Calculated properties

Ga₄Co₄TaTi₃ in Pmm2, No. 25 by r²SCAN → calculated bandgap 0.00 eV
ordered TaMo₀.₅W₀.₅SiC₃ in Cm, No. 8 by HISS → calculated bandgap 0.00 eV